Calculations on Ru3PtAl4 in R-3m with GGA-PBEsol yield a V/N of 13.3 A^3/atom. With HSE12s+SOC, we obtain for Hg substituting for Al (site 1 of 4) in Al in P31m (1 in 54) a near-Fermi-level density of states (DOS, window half-width ≈ 0.4 eV) of 0.403 states/eV per atom. With DFT-LDA, we obtain for Br substituting for S in Pt2SSeTe2 in P-3m1 (1 in 6) (remark: doubtful: it includes the strain energy of another functional's geometry) an energy of substitution of 0.44 eV. With GGA-PBEsol, we obtain for a (100) slab of Ca1 Ga1 Ge1 Pd2 in P4/nmm, tetragonal (slab thickness = 8.3 Å) a near-Fermi-level density of states (DOS, window half-width ≈ 0.2 eV) of 0.547 states/eV per atom. With r²SCAN+D3(BJ), we obtain for the neutral Nb vacancy (site 3 of 3) in Nb2 S1 Se3 in P6̄m2, hexagonal (36 atoms/cell) (remark: doubtful: the cells may differ in a second way, such as a distortion that only some of them made, so their differences needn't come from the stated change) a near-Fermi-level density of states (DOS, window half-width ≈ 0.4 eV) of 0.711 states/eV per atom. With DFT-LDA, we obtain for the (0001) surface of Pt2ZnGe2 in P-3m1 (10.3 Å film) (remark: doubtful: it includes the strain energy of another functional's geometry) a surface formation energy of 0.80 J m⁻². With DD-r²SCANH, we obtain for a neutral He interstitial defect in Ca1 O4 Sr3 in Pm3̄m, cubic (32 atoms/cell) a theoretical widest DOS gap near the Fermi level E_F of 6.250 eV and a theoretical electronic gap between occupied and empty levels of 6.250 eV. Calculations on Cd substituting for Pt in fluorite-type PtSn₂ (substituted fraction x = 1/8) with r²SCAN+SOC (remark: doubtful) yield a near-Fermi-level density of states (DOS, window half-width ≈ 0.4 eV) of 0.405 states/eV per atom.